{"compound": "gas-phase reaction Fe(vtms)(CO)4 → Fe(CO)4 + SiMe3(vinyl)", "system": "vtms: vinyltrimethylsilane", "method": "a collision-limit estimate on PBE0-D3(BJ)", "remark": "not checked against measurements; a ground state's spin is unsure", "log10 of an upper bound on the high-pressure rate constant in s⁻¹ (200 °C)": 8.4, "log10 of an upper bound on the high-pressure rate constant in s⁻¹ (300 °C)": 10.6, "log10 of an upper bound on the high-pressure rate constant in s⁻¹ (400 °C)": 12.2}
{"compound": "gas-phase reaction LiH → Li + H", "method": "a collision-limit estimate on ωB97M(2)//PBE0-D3(BJ)", "remark": "not checked against measurements", "log10 of an upper bound on the high-pressure rate constant in s⁻¹ (200 °C)": -10.9, "log10 of an upper bound on the high-pressure rate constant in s⁻¹ (300 °C)": -6.4, "log10 of an upper bound on the high-pressure rate constant in s⁻¹ (400 °C)": -3.2}
{"compound": "the gas-phase reaction SiH2(NEt2)2 → SiH(NEt2)2 + H", "method": "a collision-limit estimate on CCSD(T)//PBE0-D3(BJ)", "remark": "not checked against measurements", "log10 of an upper bound on the high-pressure rate constant in s⁻¹ (200 °C)": -26.1, "log10 of an upper bound on the high-pressure rate constant in s⁻¹ (300 °C)": -18.6, "log10 of an upper bound on the high-pressure rate constant in s⁻¹ (400 °C)": -13.3}
{"compound": "gas-phase reaction Y(OAc)3 → Y(OAc)2 + OAc", "method": "a collision-limit estimate on ωB97M(2)//PBE0-D3(BJ)", "remark": "not checked against measurements; the functionals disagree widely", "log10 of an upper bound on the high-pressure rate constant in s⁻¹ (200 °C)": -46.4, "log10 of an upper bound on the high-pressure rate constant in s⁻¹ (300 °C)": -34.8, "log10 of an upper bound on the high-pressure rate constant in s⁻¹ (400 °C)": -26.7}
{"compound": "gas-phase reaction AsH3 → AsH2 + H", "method": "a collision-limit estimate on PBE0-D3(BJ)", "remark": "not checked against measurements", "log10 of an upper bound on the high-pressure rate constant in s⁻¹ (200 °C)": -16.4, "log10 of an upper bound on the high-pressure rate constant in s⁻¹ (300 °C)": -10.6, "log10 of an upper bound on the high-pressure rate constant in s⁻¹ (400 °C)": -6.5}
{"compound": "gas-phase reaction Pt(Me-amd)2 → Pt(Me-amd) + Me-amd", "system": "Me-amd: N,N'-dimethylacetamidinato", "method": "a collision-limit estimate on CCSD(T)//PBE0-D3(BJ)", "remark": "not checked against measurements; the program warned about an electronic state", "log10 of an upper bound on the high-pressure rate constant in s⁻¹ (200 °C)": -32.3, "log10 of an upper bound on the high-pressure rate constant in s⁻¹ (300 °C)": -22.9, "log10 of an upper bound on the high-pressure rate constant in s⁻¹ (400 °C)": -16.2}
{"compound": "gas-phase reaction SbMe2F → SbMe2 + F", "method": "a collision-limit estimate on r²SCAN-D4//PBE0-D3(BJ)", "remark": "not checked against measurements", "log10 of an upper bound on the high-pressure rate constant in s⁻¹ (200 °C)": -33.6, "log10 of an upper bound on the high-pressure rate constant in s⁻¹ (300 °C)": -24.8, "log10 of an upper bound on the high-pressure rate constant in s⁻¹ (400 °C)": -18.6}
{"compound": "gas-phase reaction Hf(OH)3 → Hf(OH)2 + OH", "method": "a collision-limit estimate on CCSD(T)//PBE0-D3(BJ)", "remark": "not checked against measurements", "log10 of an upper bound on the high-pressure rate constant in s⁻¹ (200 °C)": -40.3, "log10 of an upper bound on the high-pressure rate constant in s⁻¹ (300 °C)": -30.5, "log10 of an upper bound on the high-pressure rate constant in s⁻¹ (400 °C)": -23.5}